Calculated properties

| Compound | System | Method | Remark | Result |
|---|---|---|---|---|
| the reactant complex of the gas-phase ligand exchange Ta(C2H5)(CH3)3Cl + Zn(C2H5)2 → Ta(C2H5)2(CH3)3 + Zn(C2H5)Cl | singlet | r2SCAN-D4//ωB97X-D3(BJ) | not checked against measurements | enthalpy at 298 K relative to the separated reactants -19.6 kJ/mol |
| In2O3 glass | reaction In-O + NH3 → In-NH2 + H-O of one molecule with one In-O bond, at one 2.1 Å bond picked for a low transition state, with the attacked In bonded to 5 O, and the leaving O to 4 In at angles of 109°, 122° and 123° to the bond, with the molecule beside it, before it reacts | r2SCAN+rVV10 | a learned potential made the glass; other bonds change too | Bader charge of the attacked In 1.91 e; Bader charge of the leaving O -1.29 e; Bader charge of the molecule's N -1.43 e; Bader charge of the transferred H 0.50 e |
| gaseous ZnMe(OH) | name: hydroxo(methyl)zinc | binary-encounter-Bethe (BEB) theory on G0W0 levels//ωB97X-D3(BJ) | not checked against measurements | total electron-impact ionization cross section at 100 eV 8.18 Å²; total electron-impact ionization cross section at 200 eV 7.15 Å²; total electron-impact ionization cross section at 500 eV 4.70 Å²; total electron-impact ionization cross section at 1000 eV 3.02 Å² |
| single O2 molecule on free-standing graphene with a 6-atom ring vacancy | dissociated and chemisorbed | r2SCAN+rVV10 | one such state, which may not be the lowest | net spin moment 0.00 μB; size of the largest atomic moment that opposes the main one (in its PAW sphere) 0.56 μB; size of the largest atomic moment (in its PAW sphere) 0.56 μB |